When Cs2NaAlBrF5 (I4mm) is calculated with r²SCAN+D3(BJ) (remark: doubtful: the cell and its end members may not have kept one structure), the energy of mixing from Cs2NaAlF6 and Cs2NaAlBr6 in the Fm-3m structure is 88.03 meV/atom.